DFT results

Task: estimate the RPBE-D3//r2SCAN+rVV10 result for RuCp2 adsorbed on bare α-MoO3(010) (coverage 0.77 per nm², intact) (remark: not checked against measurements; the gap nearly closes, so it's sensitive to the cell and method).
Answer: adsorbate binding energy Eb (more negative = stronger binding) -0.77 eV

Task: estimate the DD-PBE0 result for oxygen vacancy in 1:4:1 amorphous In-Ga-Zn oxide (In:Ga:Zn cation ratio) (remark: a learned potential made the glass; not checked against measurements).
Answer: standard deviation across samples of the long-range diffusion barrier starting from the lowest-energy site, charge +2 0.33 eV

Task: estimate the HSE06-D3(BJ)//r2SCAN+rVV10 result for the reaction O-H* + SiMe2(NMe2)2 → O-SiMe2(NMe2)* + HNMe2 (first ligand exchange) on α-cristobalite SiO2(101) terminated by 4.9 non-geminal single silanol groups per nm² (1.63 nm² supercell) (remark: r2SCAN+rVV10 missed its lab check on barriers; a higher saddle may lie on the way; the by-product is still bonded).
Answer: Ea,rev (from adsorbed products) 0.01 eV

Task: estimate the HSE06 on r2SCAN geometries result for an O atom (bonded to 2 In and 1 Zn; 2.61 Å from the defect) at interstitial H (charge -1; as a hydroxyl; nearest metals Zn at 2.4 Å, In at 2.5 Å, Zn at 2.5 Å, Zn at 2.9 Å and Ga at 3.1 Å) in InGaZnO4 in a low-density amorphous state at 4.75 g/cm³ (remark: such values missed their lab check; a learned potential made the glass; metals trap two of the electrons, and in HSE06 such forms are almost never as stable as charge +1).
Answer: ¹⁷O QCC (C_Q) 6.51 MHz